PBE run on Na2Au3Tl (R-3m) finished: crystal density = 10.19 g/cm3, E_hull (compound itself excluded from the hull) = 47 meV per atom, cohesive energy of the solid = 2.47 eV per atom, D(E_F) = 0.36 per eV per atom
r2SCAN+rVV10 run on Na2PtCl6 (Fm-3m, #225) finished: crystal density = 3.53 g/cm3, E_hull (compound itself excluded from the hull) = 76 meV per atom, cohesive energy of the solid = 3.11 eV per atom
r2SCAN run on ordered Cs0.5Li0.5Te (I4/mcm, #140) finished: crystal density = 4.10 g/cm3, E_hull (compound itself excluded from the hull) = 80 meV per atom, cohesive energy of the solid = 2.64 eV per atom
HSE06 run on NaLi5(CO3)3 (P1, #1) finished: crystal density = 2.23 g/cm3, E_hull (compound itself excluded from the hull) = 22 meV per atom
r2SCAN run on KPb2 (P63/mmc) finished: crystal density = 7.12 g/cm3, E_hull (compound itself excluded from the hull) = 13 meV per atom, cohesive energy of the solid = 2.43 eV per atom, D(E_F) = 0.39 per eV per atom
r2SCAN run on Pd2TiBO5 (P4/nmm, #129), nonmagnetic calculation finished: crystal density = 6.26 g/cm3, cohesive energy of the solid = 5.41 eV per atom, D(E_F) = 0.507 per eV per atom
r2SCAN run on silver tantalate (AgTaO3) (R-3c, #167) finished: crystal density = 9.23 g/cm3, E_hull (compound itself excluded from the hull) = -1 meV per atom, cohesive energy of the solid = 6.10 eV per atom; vs lab value: AgTaO3 (perovskite type): density = 9.244 g/cm³ (X-ray cell volume)
r2SCAN run on LuRu2Si2 (I4/mmm, #139) finished: crystal density = 8.93 g/cm3, E_hull (compound itself excluded from the hull) = -123 meV per atom, cohesive energy of the solid = 6.18 eV per atom, D(E_F) = 0.43 per eV per atom
r2SCAN+rVV10 run on K2HgO2 (I4/mmm, #139) finished: crystal density = 5.00 g/cm3, E_hull (compound itself excluded from the hull) = -220 meV per atom, cohesive energy of the solid = 2.88 eV per atom
r2SCAN run on K3AgSnS4 (P2/c, #13) finished: crystal density = 2.84 g/cm3, E_hull (compound itself excluded from the hull) = 97 meV per atom, cohesive energy of the solid = 3.20 eV per atom
rev-vdW-DF2 run on YThTeBr5 (Pm, #6) finished: crystal density = 5.84 g/cm3, E_hull (compound itself excluded from the hull) = 55 meV per atom
r2SCAN run on UOs (P6_3/mmc, #194) finished: crystal density = 18.43 g/cm3, E_hull (compound itself excluded from the hull) = 48 meV per atom, cohesive energy of the solid = 6.95 eV per atom, D(E_F) = 1.12 per eV per atom
r2SCAN run on CsLiCd3Te4 (R3m) finished: crystal density = 5.14 g/cm3, E_hull (compound itself excluded from the hull) = 42 meV per atom
r2SCAN+rVV10 run on LiLaO2 (P4/mmm, #123) finished: crystal density = 5.78 g/cm3, cohesive energy of the solid = 5.84 eV per atom
r2SCAN run on strontium nickelate (SrNiO3) (I4/mcm, #140), nonmagnetic calculation finished: crystal density = 5.94 g/cm3, cohesive energy of the solid = 4.73 eV per atom, D(E_F) = 0.674 per eV per atom
r2SCAN run on LaIrC2 (Amm2) finished: crystal density = 9.70 g/cm3, cohesive energy of the solid = 6.96 eV per atom, D(E_F) = 0.17 per eV per atom
r2SCAN+U run on Cu2AlCrO4 (R-3m, #166) finished: crystal density = 5.41 g/cm3, E_hull (compound itself excluded from the hull) = 9 meV per atom
PBE run on hexagonal nickel(II) selenide (P6_3/mmc, #194) finished: crystal density = 7.38 g/cm3, E_hull (compound itself excluded from the hull) = 56 meV per atom, cohesive energy of the solid = 3.92 eV per atom, D(E_F) = 0.67 per eV per atom; vs lab value: density = 7.2 g/cm³ (hexagonal, 298 K); NiSe (phase not stated): cohesive energy = 728 kJ/mol, or 3.77 eV per atom (heats of formation)
r2SCAN+rVV10 run on indium(II) iodide (InI2) (Pnna, #52) finished: crystal density = 4.83 g/cm3, cohesive energy of the solid = 2.43 eV per atom; vs lab value: density = 4.71 g/cm³ (298 K)
r2SCAN run on FeCoIr2 (P4mm, #99) finished: crystal density = 16.14 g/cm3, E_hull (compound itself excluded from the hull) = 57 meV per atom, cohesive energy of the solid = 5.97 eV per atom, D(E_F) = 0.71 per eV per atom
rev-vdW-DF2 run on BSF (R3m, #160) finished: crystal density = 2.48 g/cm3, E_hull (compound itself excluded from the hull) = -14 meV per atom
r2SCAN+rVV10 run on RbAlS2 (Fddd) finished: crystal density = 2.66 g/cm3, cohesive energy of the solid = 4.19 eV per atom
r2SCAN run on Na2AgCl3 (I4/mmm, #139) finished: crystal density = 3.31 g/cm3, E_hull (compound itself excluded from the hull) = 1 meV per atom, cohesive energy of the solid = 3.10 eV per atom
PBE run on Cs2SrAuBi (P4/nmm) finished: crystal density = 5.22 g/cm3, E_hull (compound itself excluded from the hull) = 42 meV per atom, cohesive energy of the solid = 2.26 eV per atom
r2SCAN run on Ti2Ge3O10 (P-421m) finished: crystal density = 5.37 g/cm3, E_hull (compound itself excluded from the hull) = 29 meV per atom, cohesive energy of the solid = 5.69 eV per atom
r2SCAN+U run on CsMn2GaO6 (Cmcm, #63) finished: crystal density = 4.38 g/cm3, E_hull (compound itself excluded from the hull) = -55 meV per atom
PBE run on LiLaSb2 (P4/nmm, #129) finished: crystal density = 6.03 g/cm3, E_hull (compound itself excluded from the hull) = -30 meV per atom, cohesive energy of the solid = 3.72 eV per atom, D(E_F) = 0.32 per eV per atom
r2SCAN run on RbNbF6 (Fm-3m) finished: crystal density = 2.31 g/cm3, E_hull (compound itself excluded from the hull) = 17 meV per atom, cohesive energy of the solid = 4.94 eV per atom
r2SCAN run on TiVSi (Pnma, #62) finished: crystal density = 4.91 g/cm3, E_hull (compound itself excluded from the hull) = -5 meV per atom, cohesive energy of the solid = 5.39 eV per atom, D(E_F) = 0.60 per eV per atom
r2SCAN run on LuScAs2 (R-3m, #166) finished: crystal density = 7.08 g/cm3, E_hull (compound itself excluded from the hull) = 6 meV per atom, cohesive energy of the solid = 5.16 eV per atom, D(E_F) = 0.10 per eV per atom
r2SCAN+U run on ordered Cs0.5Rb0.5CrF3 (I422, #97) finished: crystal density = 4.50 g/cm3
r2SCAN+rVV10 run on AgCuIBr (P6_3mc, #186) finished: crystal density = 6.08 g/cm3, E_hull (compound itself excluded from the hull) = 19 meV per atom, cohesive energy of the solid = 2.85 eV per atom